{"formula": "NiLi6F8", "sg": "Fm-3m", "xc": "HSE", "largest sphere-integrated Ni moment magnitude [μB]": 1.73}
{"formula": "C2H6MnO6S", "sg": "Fddd", "xc": "HSE", "largest sphere-integrated Mn moment magnitude [μB]": 4.30}
{"formula": "CrLuSr3O6", "sg": "R-3c", "xc": "HSE", "largest sphere-integrated Cr moment magnitude [μB]": 2.45}
{"formula": "CrMgSiO5", "sg": "C2/c", "xc": "HSE", "largest sphere-integrated Cr moment magnitude [μB]": 1.74, "largest sphere-integrated O moment magnitude [μB]": 0.11}
{"formula": "CuIrTeO6", "sg": "P-31c", "xc": "HSE", "largest sphere-integrated Cu moment magnitude [μB]": 0.81, "largest sphere-integrated Ir moment magnitude [μB]": 0.52}
{"formula": "Mo3Cu2YbO12", "sg": "P2_1/m", "xc": "HSE", "largest sphere-integrated Yb moment magnitude [μB]": 0.98, "largest sphere-integrated Cu moment magnitude [μB]": 0.47}
{"formula": "TaMoO4", "sg": "I41md", "xc": "HSE", "largest sphere-integrated Mo moment magnitude [μB]": 0.55}
{"formula": "K3PbMn2Cl9", "sg": "P-3m1", "xc": "HSE", "largest sphere-integrated Mn moment magnitude [μB]": 4.43}